[r²SCAN] anticotunnite Mg₂Si (001) surface, outermost layer Mg, subsurface Si: tensile surface stress averaged over directions = -0.1 N/m
[r²SCAN] half-Heusler ScAuSn (311) surface, outermost layer half a layer of Au, subsurface Sn and, on the other side, outermost layer half a layer of Au, subsurface Sc: mean surface energy = 1.52 J/m², mean tensile surface stress averaged over directions = 0.5 N/m